Computed values

## α-Al2O3 (R-3c), Hf on Al's site next to Zr on Al's site, charge +1, spin 1/2, about C3 symmetry, nucleus: Al with 6 O at 1.83 to 2.01 Å, 3.49 Å from the atom with the most spin, mean of 3 alike
PBEsol on HSE06 geometries results
remark: the isotropic part lacks core polarization
isotropic ²⁷Al hyperfine coupling a: 3.07 MHz
axial ²⁷Al hyperfine coupling b (A∥ = a + 2b): 0.46 MHz

## wurtzite aluminium nitride, Ca atom occupying an Al lattice site adjacent to a Ge atom occupying an Al lattice site, charge +1, spin 1/2, about C1 symmetry, nucleus: Al with 4 N at 1.86 to 1.94 Å, 1.94 Å from the atom with the most spin
DD-PBE0 on HSE06 geometries results
remark: the isotropic part lacks core polarization
isotropic ²⁷Al hyperfine coupling a: -21.5 MHz
axial ²⁷Al hyperfine coupling b (A∥ = a + 2b): 0.96 MHz